First-principles data

crystal, space group, system, method, remark, result
Al5Mo, R-3c, "rearranged defect that began as C on Al's site, begun on the 12c Al site", DFT-PBEsol, not checked against measurements; a host atom left its site as it relaxed, "formation energy above that of the most favorable C site, at the Al-rich extreme where the formation energy of a native defect falls to zero 1.33 eV; formation energy above that of the most favorable C site, at the Mo-rich extreme where the formation energy of a native defect falls to zero 0.62 eV; defect formation energy relative to the lowest-energy C site, with chemical potentials halfway between their extremes 0.88 eV"
Al3Ti, I4/mmm, "interstitial C next to a vacancy of Ti, D022 structure", DFT (r2SCAN), not checked against measurements; probably only metastable against splitting into two defects, "formation energy above that of the most favorable C site, at the Al-rich extreme where the formation energy of a native defect falls to zero 0.91 eV; formation energy above that of the most favorable C site, at the Ti-rich extreme where the formation energy of a native defect falls to zero 2.90 eV; defect formation energy relative to the lowest-energy C site, with chemical potentials halfway between their extremes 1.90 eV"